Calculated properties

At the LDA level, NbLaB₄ [No. 191] shows a V/N of 11 Å^3/atom.